We ran HSE06+D3 on an atomically thin sheet of AsNbO4 (P-1) (2L) and found that its mean distance to the nearest neighbour is 1.809 Å, its height between the outermost atoms is 10.78 Å and its mean spacing of the layers is 6.653 Å.